First-principles data

| compound | space group | theory | result |
|---|---|---|---|
| ScRuAuZn | Pmmm | r2SCAN meta-GGA | density of states at the Fermi level with spin-orbit coupling 0.22 per eV per atom |
| ZnAu2Mg | Fm-3m | r2SCAN meta-GGA | wavelength of the dip in R(λ) 650 nm; reflectivity at the dip 71 % |
| TlCsBr4 | P212121 | r2SCAN+rVV10 shifted to the HSE06 gap | real part of the refractive index for E ∥ a at 589 nm 2.06; real part of the refractive index for E ∥ b at 589 nm 2.05; refractive index along the c axis at 589 nm 2.08 |
| Ba4Mn3O10B | Amm2 | r2SCAN+U | electron effective mass along c 0.43 m_0; electron effective mass along the a axis 0.51 m_0 |
| Au2CaS2 | I41/amd | r2SCAN with spin–orbit coupling | valence-band spin splitting 0.00 meV; k-linear spin-splitting coefficient of the valence band 0.00 eV Å; conduction-band spin splitting 0.00 meV; spin-splitting parameter α of the conduction band 0.00 eV Å |
| chalcopyrite ZnGeSb2 | - | r2SCAN+rVV10 | pressure derivative of the band gap 105 meV/GPa; computed volumetric deformation potential of the energy gap -5.83 eV; computed logarithmic volume derivative of the minimum direct bandgap -5.83 eV; bulk modulus 55.5 GPa |
| V2ZrF8 | C2/m | r2SCAN+U | electron effective mass along c 2.2 m_0; me*[010] 5.5 m_0 |
| SnNpBa2S6 | P21/c | r2SCAN+rVV10 | NN Sn–S separation 2.55 Å; NN Np–S separation 2.65 Å; NN Ba–S separation 3.15 Å |
| LiNdTi2O6 | Pmc21 | r2SCAN meta-GGA | Ti quadrupolar coupling constant CQ (absolute value) 16.0 MHz; highest nuclear quadrupole resonance frequency of titanium 3.38 MHz |
| InRh4Ti5 | P4/mmm | r2SCAN meta-GGA | NN Ti–Rh separation 2.63 Å; first-neighbor distance r(In–In) 2.95 Å |
| Al3Ni2Y | P6/mmm | r2SCAN meta-GGA | reflectance at a wavelength of 450 nm 41 %; reflectance at a wavelength of 550 nm 51 %; reflectance at a wavelength of 633 nm 47 %; reflectance at a wavelength of 650 nm 47 % |
| Rh4SiP | R-3m | r2SCAN meta-GGA | stiffness matrix element C11 327 GPa; stiffness matrix element C12 168 GPa; stiffness matrix element C13 210 GPa; stiffness matrix element C33 291 GPa; stiffness matrix element C44 124 GPa; stiffness matrix element C14 61.9 GPa |
| SnAuCsSe3 | C2/m | r2SCAN+rVV10 | convex hull distance ΔE_hull 18 meV/atom; cohesive energy of the solid 3.38 eV/atom; D_calc 5.71 g/cm3; E_form (SOC) -0.679 eV/atom |
| ScCuBi2 | P4/nmm | r2SCAN meta-GGA | DOS at the Fermi level 0.32 per eV per atom |
| C15 Be2Ti | - | r2SCAN meta-GGA | plasma energy ħω_p 3.59 eV; root-mean-square Fermi velocity 3.94 ×10⁵ m/s; resistivity–mean free path product (ρλ) 15.9 ×10⁻¹⁶ Ω m²; spin polarization of the current 10 % |
| ZnCaSrSbAs | Cmc21 | r2SCAN+rVV10 | electron effective mass m* 0.62 m_0 |
| Al3Ga3Ti2 | Pmmm | r2SCAN meta-GGA | NN Ga–Al separation 2.74 Å; NN Ti–Ga separation 2.75 Å; NN Ti–Al separation 2.76 Å |
| V6Zn2C | P-62m | r2SCAN meta-GGA | mean atomic volume 12.5 Å³ per atom |
| AuCuZr | P-6m2 | r2SCAN meta-GGA | Zr 4d orbital occupancy per atom 3.3; zirconium 4d band centre (filled states only, Fermi level at zero) -2.13 eV; Cu 3d orbital occupancy per atom 9.7; copper 3d band centre (filled states only, Fermi level at zero) -2.84 eV; Au 5d orbital occupancy per atom 9.6; gold 5d band centre (filled states only, Fermi level at zero) -5.23 eV |
| InHf4Te8 | R-3m | r2SCAN+rVV10 | mean atomic volume 32.9 Å³ per atom |
| Sr2NdCu2NbO8 | I4/mcm | r2SCAN+U | ΔEf -2.66 eV/atom |
| Hf5S8 | R-3m | r2SCAN meta-GGA | Fermi-level DOS projected onto Hf 5d orbitals (per eV per Hf atom) 0.61; Fermi-level DOS projected onto S 3p orbitals (per eV per S atom) 0.086 |
| Al7Zn2Ca3 | R-3m | r2SCAN meta-GGA | ΔEf -0.32 eV/atom |
| Ti2MnS6 | C2/m | r2SCAN+rVV10 | mean combined spin moment of each Mn atom and the polarization it induces 3 μ_B |